Computed values

When Cs2BaSrH6(001) (P2_1/c) is calculated with DFT-r2SCAN, the specific surface energy is 0.26 J/m².

When PbTi2O6(001) (C2/m) is calculated with DFT-r2SCAN, the specific surface energy is 1.03 J/m².

We ran DFT-r2SCAN on the (100) surface of Hf3Cu2Ag (Fd-3m) and found that its specific surface energy is 1.85 J/m².

When Cu2Al2Ge(01-11) (P-3m1) is calculated with DFT-r2SCAN (remark: perhaps lowered by a distortion), the specific surface energy is 0.68 J/m².

When Y2Pd(332) (I4/mcm) is calculated with DFT-r2SCAN, the specific surface energy is 1.06 J/m².

We ran r2SCAN+rVV10 on the (131) surface of Sr2CaO3 (C2/m) and found that its specific surface energy is 0.79 J/m².

We ran r2SCAN+rVV10 on tetragonal calcium titanate(112) (I4/mcm) and found that its specific surface energy is 1.40 J/m².

When LiZn3GaO5(110) (Pna2_1) is calculated with DFT-r2SCAN, the specific surface energy is 1.16 J/m².

We ran DFT-r2SCAN on NaCdAlP2(201) (P2/m) and found that its specific surface energy is 0.58 J/m².

We ran DFT-r2SCAN on NaSr2Co8Be3Si5(001) (P4/mmm) (no spin) and found that its specific surface energy is 0.24 J/m².

When Ba2CaTeO6(110) (Fm-3m) is calculated with DFT-r2SCAN, the specific surface energy is 1.24 J/m².

We ran DFT-r2SCAN on the (321) surface of Sc4Si3 (I-43d) and found that its specific surface energy is 1.54 J/m².